Computed values

CaO<sub>6</sub>PbTi<sub>2</sub> (space group No. 63) by LAK (remark: doubtful) -> conduction-band effective mass 0.83 m_0
Mo2S3Se (space group Pmn21), +3% biaxial strain in the (010) plane by PBE+D3(BJ) -> lattice parameter a 3.275 Å, b 12.16 Å, lattice constant c 5.665 Å, density ρ 5.403 g/cc, mean nearest-neighbour (NN) spacing 2.441 Å, shortest Mo–neighbor distance in the first coordination shell 2.412 Å
ordered PbS<sub>0.5</sub>Se<sub>0.5</sub>, atomically thin sheet, -0.75% biaxial strain in its plane by DFT (PBEsol) -> theoretical E<sub>g</sub> 1.22 eV
Ni2GeSi (space group P21/m), +1.6% biaxial strain in the (100) plane, other dimensions held by MACE-MPA-0 (machine-learned potential) -> strain energy E<sub>s</sub> 5.965 meV per atom, avg. in-plane stress (+ = tension) 4.444 GPa
ordered Sc<sub>0.6</sub>In<sub>0.4</sub>N (space group No. 139), -0.75% biaxial strain in the (110) plane by DFT (PBEsol) -> theoretical E<sub>g</sub> 0.21 eV
GeMoSi<sub>3</sub>W (space group No. 99), +3.6% biaxial strain in the (001) plane by PET-MAD-S 1.6 (machine-learned potential) -> strain energy E<sub>s</sub> 46.19 meV per atom, avg. in-plane stress (+ = tension) 14.18 GPa
ZB InP, +3% biaxial strain in the (001) plane, other dimensions held by RPBE -> strain energy E<sub>s</sub> 17.20 meV per atom, avg. in-plane stress (+ = tension) 3.157 GPa
Ga<sub>2</sub>N<sub>7</sub>Sc<sub>5</sub> (space group No. 12) by DFT (PBEsol) -> m<sub>h</sub>* (harmonic average over directions) 0.434 m_0